Ta2N (P-31m), solute Zr atoms, Δμ_i ≤ 0 and vacancy E_f ≥ 0 as the only bounds on the rich limits, no limits from other compounds | RPBE on r2SCAN geometries (remark: the same calculation in r2SCAN missed its lab check) | equilibrium activation energy for diffusion by the Ta vacancy mechanism, relative to its most stable site (Ta-rich limit): 5.67 eV | N-rich equilibrium activation enthalpy of diffusion via V_Ta, with its most stable site as the zero of energy: 4.49 eV
Ta2C (P-3m1), solute Be atoms, Δμ_i ≤ 0 and vacancy E_f ≥ 0 as the only bounds on the rich limits, no limits from other compounds | PBEsol on r2SCAN geometries (remark: the same calculation in r2SCAN missed its lab check) | equilibrium activation energy for diffusion by the Ta vacancy mechanism, relative to its most stable site (Ta-rich limit): 9.88 eV | C-rich equilibrium activation enthalpy of diffusion via V_Ta, with its most stable site as the zero of energy: 7.80 eV